crystal, system, theory, remark, average Sc nearest-neighbor distance [Å], off-site displacement of the scandium atom [Å], ⟨d_NN⟩ of the replaced atom in the pure host [Å]
"Sc-doped InP (F-43m, 6.1×10²⁰ cm⁻³, 3.12% of In sites substituted)", "charge-neutral periodic doping, cell fixed to the undoped r2SCAN+rVV10 lattice, dopant site symmetry -43m", DFT (r2SCAN), not checked against measurements, 2.549, 0.00, 2.549